Within DFT (r2SCAN), HfB2 (space group P6/mmm, no. 191) (AlB2-type phase, under pure shear stress on (0001) along [1-100]) is found to have a strain normal to the plane (at 21% shear strain) of 5.7 %.
The Cu–Zn complex (Cu(i)–Zn(Si)) in c-Si (total spin moment of 2 μB in the +1 charge state and 1 μB in the 0 charge state) was studied in HISS (remark: the spin is unsure; from an extrapolated curve; such barriers missed their lab check, and real ones can be far lower), where its classical capture barrier from the configuration-coordinate curves (electron capture at charge +1) equals 1.76 eV and its classical capture barrier from the configuration-coordinate curves (hole capture at charge 0) equals 0.00 eV.